Simulation summary

* Ni5Cu6 (space group C2/m), (100) surface, 12.2 Å film: GGA-PBEsol surface energy γ 2.62 J m⁻²
* YCo2AlC (space group Cmcm), (100) surface, 5.7 Å film: HSE12s (remark: doubtful: it includes the strain energy of another functional's geometry) surface energy γ 2.25 J m⁻²
* tetragonal PtIr<sub>8</sub> (space group I4/mmm), (100) facet, 16.3 Å thick: r2SCAN+rVV10 (remark: doubtful: it includes the strain energy of another functional's geometry) surface energy γ 3.63 J m⁻²
* tetragonal AlNi<sub>2</sub>V (space group P4/mmm), (110) facet, 7.5 Å thick: PET-OMat-S (machine-learned potential) surface energy γ 2.14 J m⁻²
* tetragonal ordered NbW<sub>0.2</sub>Mo<sub>0.8</sub> (space group P4/mmm), (101) facet, 12.5 Å thick: rev-vdW-DF2 (remark: doubtful: it includes the strain energy of another functional's geometry) surface energy γ 3.40 J m⁻²
* orthorhombic AlPtCa (space group Pbcm), (010) facet, 11.3 Å thick: r2SCAN+SOC (remark: doubtful: it includes the strain energy of another functional's geometry) surface energy γ 1.43 J m⁻²
* α-TeO2 (space group P41212), (100) surface, 12.1 Å film: HSE surface energy γ 0.38 J m⁻²
* monoclinic AuPtHf<sub>2</sub> (space group P2<sub>1</sub>/m), (001) facet, 12.6 Å thick: HSE (remark: doubtful: it includes the strain energy of another functional's geometry) surface energy γ 1.74 J m⁻²
* monoclinic Ni<sub>2</sub>Ge<sub>3</sub>O<sub>8</sub> (space group C2/m), (110) facet, 14.6 Å thick: r²SCAN surface energy γ 1.38 J m⁻²
* orthorhombic Sn<sub>4</sub>Sr (space group Cmcm), (110) facet, 4.6 Å thick: PET-MAD-S 1.6 (machine-learned potential) surface energy γ 0.48 J m⁻²
* trigonal ordered LaAgSi<sub>0.5</sub>Sn<sub>0.5</sub> (space group P3m1), (11-20) facet, 7.0 Å thick: PET-OMAD-S (machine-learned potential) surface energy γ 1.00 J m⁻²
* rhombohedral NbZr<sub>2</sub>HfN<sub>4</sub> (space group R3m), (11-20) facet, 4.8 Å thick: HSE03 (remark: doubtful: it includes the strain energy of another functional's geometry) surface energy γ 2.76 J m⁻²
* tetragonal Mo<sub>2</sub>Ta<sub>5</sub> (space group I4/mmm), (100) facet, 8.1 Å thick: EAM (force field) surface energy γ 2.44 J m⁻²
* monoclinic MnAgO<sub>2</sub> (space group C2/m), (010) facet, 8.6 Å thick: TM (remark: not the ground state; doubtful: it includes the strain energy of another functional's geometry) surface energy γ 1.21 J m⁻²
* monoclinic ordered Ga<sub>0.5</sub>Al<sub>0.5</sub>BP<sub>2</sub> (space group Cm), (010) facet, 3.5 Å thick: optB88-vdW (remark: doubtful: it includes the strain energy of another functional's geometry) surface energy γ 0.81 J m⁻²
* monoclinic TaBa<sub>2</sub>Li<sub>3</sub>N<sub>4</sub> (space group C2/c), (001) facet, 9.6 Å thick: BEEF-vdW (remark: doubtful: it includes the strain energy of another functional's geometry) surface energy γ 0.80 J m⁻²
* tetragonal CuNi<sub>2</sub>Hf (space group I4/mmm), (100) facet, 3.8 Å thick: GGA-PBEsol surface energy γ 2.31 J m⁻²
* monoclinic Zn<sub>2</sub>Pd<sub>8</sub>Sb (space group C2/m), (110) facet, 3.9 Å thick: r2SCAN+SOC (remark: doubtful: it includes the strain energy of another functional's geometry) surface energy γ 1.59 J m⁻²
* W6Ag (space group C2/m), (110) surface, 8.1 Å film: PET-OMat-S (machine-learned potential) surface energy γ 3.05 J m⁻²
* Hf5In (space group P4/mmm), (110) surface, 4.4 Å film: r²SCAN surface energy γ 1.57 J m⁻²
* tetragonal NiPdP (space group P4/nmm), (100) facet, 7.1 Å thick: GGA-PBEsol surface energy γ 1.14 J m⁻²
* tetragonal Al<sub>2</sub>PtRhLa (space group P4/nmm), (100) facet, 8.7 Å thick: r2SCAN+rVV10 (remark: doubtful: it includes the strain energy of another functional's geometry) surface energy γ 1.69 J m⁻²
* monoclinic Nb<sub>2</sub>Te<sub>3</sub> (space group C2/m), (100) facet, 18.6 Å thick: HSE12 (remark: doubtful: it includes the strain energy of another functional's geometry) surface energy γ 0.02 J m⁻²
* InAu2Sb (space group P-6m2), (11-20) surface, 4.3 Å film: r²SCAN surface energy γ 0.58 J m⁻²
* Zr2S3 (space group C2/m), (010) surface, 21.4 Å film: r²SCAN surface energy γ 0.74 J m⁻²
* monoclinic Zn<sub>4</sub>Au<sub>2</sub>Mg<sub>3</sub> (space group C2/m), (010) facet, 6.4 Å thick: r²SCAN surface energy γ 1.03 J m⁻²
* MgCd4S3Te2 (space group I-4m2), (100) surface, 8.6 Å film: PET-OMat-S+D3(BJ) (machine-learned potential) surface energy γ 0.46 J m⁻²
* tetragonal ZnCuTi<sub>4</sub> (space group P4/mmm), (110) facet, 8.2 Å thick: MACE-MPA-0 (machine-learned potential) surface energy γ 1.63 J m⁻²
* trigonal SnPd<sub>3</sub>Mg<sub>2</sub> (space group P-3m1), (11-20) facet, 11.3 Å thick: r²SCAN surface energy γ 1.06 J m⁻²
* trigonal Cu<sub>2</sub>Rh (space group P-3m1), (0001) facet, 18.8 Å thick: GGA-PBEsol surface energy γ 1.86 J m⁻²
* rhombohedral ordered Ba<sub>0.8</sub>Ca<sub>0.2</sub>Te (space group R-3m), (11-20) facet, 4.8 Å thick: HSE surface energy γ 0.43 J m⁻²
* hexagonal PtSrSb (space group P-6m2), (11-20) facet, 6.8 Å thick: DFT-LDA (remark: doubtful: it includes the strain energy of another functional's geometry) surface energy γ 1.10 J m⁻²